Calculated properties

An O atom (neighbours Zn at 1.93 Å (which has 4 O), In at 2.02 Å (4 O), In at 2.19 Å (5 O); 3.36 Å from the defect) at an O vacancy (charge +1; the missing O was bonded to 2 In and 1 Ga; nearest metals Ga at 1.8 Å, In at 2.1 Å, Zn at 3.3 Å, In at 3.5 Å and In at 3.7 Å) in amorphous InGaZnO₄ with a low mass density of 4.75 g cm⁻³ was studied in HSE06 on r²SCAN geometries (remark: a learned potential made the glass; this form is never the stable one in HSE06), where its net s spin on the atom (in its PAW sphere) equals 0.004 electrons and its net p spin on the atom (in its PAW sphere) equals 0.062 electrons.